1. VW [Imma, orthorhombic], (0 1 5) slab: r2SCAN meta-GGA specific surface energy 3.5 J m⁻²
2. Cu2AuO4 [C2/c, monoclinic], (1 1 0) slab: r²SCAN+U+rVV10 (remark: may be polar) specific surface energy 1.3 J m⁻²